Calculated properties

Calculations on a missing Ta atom in amorphous Ni₅₀Ta₅₀ (averaged over the different sites) with RPBE on r²SCAN geometries (remark: not checked against measurements; a learned potential made the glass; only 2 sites gave a value; sites were chosen for an easy hop of the host's atom) yield an energy barrier for a neighboring Ta atom to hop into the vacancy of 0.21 eV.